Computed values

* 2H-aluminium nitride, Mo in an interstitial position: r2SCAN (remark: the spin is unsure; a lower state may be missing) local moment on the Mo atom (charge +1, in its PAW sphere) 0.71 μB
* lead zirconate titanate 50/50 (Pb₂ZrTiO₆) in R3m, Mo in an interstitial position: r2SCAN (remark: the spin is unsure; a lower state may be missing; this charge state isn't settled) local moment on the Mo atom (charge +5, in its PAW sphere) 0.74 μB, local moment on the Mo atom (charge +4, in its PAW sphere) 1.52 μB, local moment on the Mo atom (charge +3, in its PAW sphere) 2.25 μB, local moment on the Mo atom (charge +2, in its PAW sphere) 2.67 μB, local moment on the Mo atom (charge +1, in its PAW sphere) 2.17 μB, local moment on the Mo atom (charge 0, in its PAW sphere) 1.39 μB